At the rev-vdW-DF2 level, Rh(cyclo[CCHCHCHCH])(C2H4)2 adsorbed on Rh(100) (remark: an adsorbate's ring lies on the surface, and has nearly left its metal) shows a shortest Rh(adsorbate)–Rh(surface) bond length of 2.64 Å, a shortest interfacial C–Rh bond, adsorbate C to surface Rh of 2.02 Å, a shortest interfacial H–Rh bond, adsorbate H to surface Rh of 1.92 Å, a longest Rh–C bond in the adsorbed species of 2.18 Å, a longest C-C bond length in the adsorbate of 1.49 Å and a C–H bond length in the adsorbate of 1.16 Å.